DFT results

r2SCAN gives substitutional S on the O site in α-aluminium oxide (relaxed off-site S, interstitial–vacancy-like configuration, defect charge +4) a S displacement from the ideal lattice site of 1.27 angstrom.

r2SCAN on HSE06 geometries gives a defect pair of substitutional In on the Ga site and a missing O atom in beta-gallia (charge +1, spin 1/2, on the Ga site with 4 O at a mean 1.84 Å and the O site with 3 Ga at a mean 1.91 Å, about Cs symmetry, nucleus: Ga with 4 O at 1.82 to 1.92 Å, 5.6 Å from the atom with the most spin) (remark: this charge is never the stable one) a ⁶⁹Ga nuclear quadrupole coupling eQV_zz/h of 23.4 MHz and a local spin population from Voronoi analysis of 0.003 electrons.

HSE06 on r2SCAN geometries predicts that a Ga atom (bonded to 4 O; 3.63 Å from the defect) at an O vacancy with one H 3.4 Å away (charge +1; as H on metal; the missing O was bonded to 1 In and 3 Ga; the metals nearest to the vacant site are Ga at 1.8 Å, Ga at 2.0 Å, Ga at 2.2 Å, In at 2.7 Å and Ga at 3.3 Å) in a-InGaO (In:Ga = 1:2) (remark: such values missed their lab check; a learned potential made the glass) has a NQCC C_Q for Ga-71 of -21.9 MHz.

DD-r2SCAN gives a defect pair of substitutional Sc on the Hf site and substitutional Ta on the Hf site in hafnium dioxide (HfO2) in Pca21 (minimum-energy configuration at every charge state) (remark: not checked against measurements) a (0/+1) level relative to the valence band maximum of 1.02 eV, a ∂(ε(+1/0) − E_VBM)/∂P of -2 meV/GPa and a rate of change with pressure of EC − ET for the (+1/0) level of 14 meV/GPa.

HSE06 predicts that a defect pair of substitutional B on the C site and a Si-on-C antisite in 4H-carborundum in P63mc (minimum-energy configuration at every charge state) (remark: not checked against measurements) has a (0/+1) level relative to the valence band maximum of 1.07 eV, a ∂(ε(+1/0) − E_VBM)/∂P of 14 meV/GPa and a rate of change with pressure of EC − ET for the (+1/0) level of -12 meV/GPa.

r2SCAN predicts that an N vacancy near the interface of pseudomorphic Al0.5Ga0.5N on GaN(0001) (4.1 Å into the Al0.5Ga0.5N from interface 2, the N face, (000-1), of GaN against Al0.5Ga0.5N, at a site bonded to 2 Al + 2 Ga, Fermi level at the VBM of GaN, against N2 molecules) (remark: one site in one model; not checked against measurements) has a defect formation energy in charge state +3 of 3.16 eV, a defect formation energy in charge state +2 of 2.96 eV, a defect formation energy in charge state +1 of 2.76 eV, a defect formation energy in charge state 0 of 5.21 eV and a defect formation energy in charge state -1 of 8.05 eV.

r2SCAN+rVV10 gives the etch step (*N)2(*NH)TiF + HCl(g) → (*N)2TiClF···*NH2 (HCl adding across the Ti-N back bond (to *NH); Ti in place of the reacting Si atom) on β-Si3N4(0001) slab capped with 6.0 NH2/nm² and 6.0 NH/nm² (in-plane cell area of 1.50 nm²) an outward surface dipole change per cell from before to after the step, with any gas-phase product removed of -0.48 e Å.

r2SCAN+rVV10 gives the band of the O-H stretch of hydrogen-bonded OH bonded to Si (the higher in wavenumber of 2 such; one mode per cell) at the reacting site after the step Mg-O-H* + Hf(NMe2)4 → Mg-O-Hf(NMe2)3* + HNMe2 (earlier: MgCp2 binds at O-H and loses Cp as CpH, then H2O replaces the grafted group's Cp with OH, releasing CpH) on Q³ α-cristobalite SiO2(101) surface (4.9 SiOH nm⁻²) (simulation cell of 1.6 nm²) (remark: the product may have lower forms) an average length of the bonds undergoing the stretching vibration of 0.973 angstrom, a Cartesian interatomic force constant along the bond of 45.4 eV/Å² and a hydrogen-bonding distance r(H···O) of 2.19 angstrom.

r2SCAN on r2SCAN+rVV10 geometries predicts that the reaction Al-O + CH3OH → Al-OCH3 + H-O of one molecule with one Al-O bond in LaAlO3 glass (lowest identified by screening such bonds) (remark: the same calculation in r2SCAN+rVV10 missed its lab check on reaction energies; a learned potential made the glass; the search is unsure in glasses with a metal; the attacked bond doesn't fully break) has an energy of reaction from the separated gas molecule and glass, negative when energetically favored of -0.12 eV.

HSE06//r2SCAN+rVV10 predicts that Ge(111), with one H on each top Ge atom, after adsorbing 0.8 HF per nm² (1.25 nm² cell) (remark: a rebuilt layer, which a real surface needn't reach; r2SCAN+rVV10 missed its lab check on level shifts) has a change in the vacuum level from the unmodified surface, with potentials aligned deep in the slab of 0.52 eV.

rev-vdW-DF2 predicts that the reaction iPr-amd* → CH3CH(CH3)NC(CH3)NC(CH3)CH3* + H* on Al/Cu-terminated θ-CuAl2(101) (iPr-amd: N,N'-diisopropylacetamidinate) (remark: this method missed its lab check; the barrier may be too low, as DFT didn't follow the whole path) has an ETS − EIS, with the adsorbed reactant as initial state of 1.40 eV.

rev-vdW-DF2 on r2SCAN+rVV10 geometries predicts that one He atom in amorphous Hf2Si2O5N2 (at one cell's lowest site, centred 2.75 Å from the nearest atom of the undisturbed glass, closest contact He to O 2.76 Å) (remark: not checked against measurements; a learned potential made the glass) has an energy of solution from the gas phase (negative if energetically favourable) of -0.03 eV.